DFT results

Boltzmann equation in PET-MAD, on a structure that the potential relaxed and DFT didn't gives NbOI<sub>2</sub> (No. 5) (temperature: 300) a share of the lattice thermal conductivity that is tunnelling between modes at 300 K by the Boltzmann equation in a learned potential of 1 %, a share of the heat-carrying phonons' scattering that is by four-phonon collisions at 300 K by the Boltzmann equation in a learned potential of 12 % and a free path beyond which half of the heat is carried at 300 K by the Boltzmann equation in a learned potential of 39.8 nm.

derived from G0W0@r²SCAN (with r²SCAN's spin-orbit coupling added) gives RaHgTeS (No. 36) a calculated mismatch between 1.7 eV and the gap by G0W0 with spin-orbit coupling of 0.06 eV.

r²SCAN gives NiZrTiN<sub>2</sub> (No. 107) a formation energy of -1.5 eV/atom.

r²SCAN gives Cu2SiSeS2 (Imm2) a density-of-states mass of the electrons of 0.841 mₑ, an electron mass in the lightest direction of 0.159 mₑ, an electron mass in the heaviest direction of 1.59 mₑ, an electrons' distance to the next band at their edge of 1.81 eV, a density-of-states mass of the holes of 2.083 mₑ and a hole mass in the lightest direction of 0.375 mₑ.